Simulation summary

Compound & Symmetry & System & Method & Remark & Si-29 contact hyperfine constant [MHz] & Anisotropic part b of the silicon-29 hyperfine interaction (where A∥ = a + 2b) [MHz] \\
\hline
beta-Si3N4 & P63/m & C on Si's site next to a vacancy of N, charge 0, spin 1/2, on the N site with 3 Si at a mean 1.73 Å, about Cs symmetry, nucleus: Si with 4 N at 1.72 to 1.78 Å, 2.83 Å from the atom with the most spin, mean of 2 alike & r2SCAN on HSE06 geometries & the isotropic part lacks core polarization & -23.5 & -1.70 \\